| Compound | System | Theory | Remark | ¹⁷O quadrupole coupling C_Q (eQV_zz/h) [MHz] | Asymmetry parameter of the nuclear quadrupole interaction |
|---|---|---|---|---|---|
| amorphous InGaZnO4 (cooled at 270 K/ps) | O atom (bonded to 3 In and 1 Ga at 1.87 to 2.20 Å), defect-free, quenched sample 4 | r²SCAN | such values missed their lab check; a learned potential made the glass | -1.63 | 0.85 |